When a complex of a carbon dopant on an oxygen site and a nitrogen dopant on an oxygen site (CO–NO) in alpha-Al₂O₃ (R-3c, No. 167) (charge +2, spin 1/2, about C1 symmetry, nucleus: Al with 5 O at 1.82 to 2.01 Å and 1 N at 2.25 Å, 3.17 Å from the atom with the most spin) is calculated with DFT-HSE06 (remark: the isotropic part lacks core polarization), the ²⁷Al isotropic hyperfine coupling constant is 16.4 MHz and the ²⁷Al anisotropic hyperfine constant b (A∥ = a + 2b) is 2.53 MHz.